Q: What does rev-vdW-DF2 give for an ordered monolayer of C6H6O (R-OH → RO* + H*, R = phenyl, H* on a surface anion) on clean (101) facet of anatase-phase TiO₂ (3.45 molecules per nm², 2 per cell)?
A: The ⟨N_bonds⟩ (molecule–surface) is 1 per molecule and the average O–Ti bond length (molecule–surface) is 1.87 Å.

Q: What does rev-vdW-DF2 give for an ordered monolayer of the carboxylic acid C7H6O2 (R-COOH → RCOO* + H*, R = phenyl, H* on a surface anion) on uncovered (0001) surface of the hexagonal phase of La₂O₃ (3.74 molecules per nm², 2 per cell) (remark: includes a rearrangement of the surface)?
A: The ⟨N_bonds⟩ (molecule–surface) is 3 per molecule and the average O–La bond length (molecule–surface) is 2.70 Å.

Q: What does rev-vdW-DF2 give for an ordered monolayer of the thiol C7H8S (R-SH → RS* + ½ H2, R = benzyl) on bare Cu(100) (5.26 molecules per nm², 2 per cell) (remark: without the metal adatoms that real thiolates bind)?
A: The ⟨N_bonds⟩ (molecule–surface) is 3 per molecule and the average S–Cu bond length (molecule–surface) is 2.35 Å.